DFT results

compound & space group & method & magnetic moment [μB per atom] \\
\hline
Hf$_2$TiN$_2$ & C2/m, monoclinic & r²SCAN & 0.0 \\
Sc$_2$TiN$_3$ & P$\bar{3}$m1, trigonal & r²SCAN & 0.0 \\
LiSiB & P6$_3$mc, hexagonal & r²SCAN & 0.0 \\
Zr$_5$AuIn$_2$ & P4/mmm, tetragonal & GGA-PBEsol & 0.0 \\
SrRu$_2$O$_6$ & P$\bar{3}$1m, trigonal & r²SCAN & 0.0 \\
Ti$_3$O$_3$N$_2$ & Cmcm, orthorhombic & r2SCAN+rVV10 & 0.0 \\
HfZr4N4 & C2/m & r²SCAN & 0.0 \\
FeAs2 & Pnnm & r²SCAN & 0.0 \\
TaTc & Pm$\bar{3}$m, cubic & r²SCAN & 0.0 \\
Sr$_5$P$_8$ & C2/m, monoclinic & r²SCAN & 0.0 \\
Ca$_2$Ga$_2$SeS$_4$ & P$\bar{3}$m1, trigonal & r2SCAN+rVV10 & 0.0 \\
Ti$_2$MoZn & P4/mmm, tetragonal & r2SCAN+rVV10 & 0.0 \\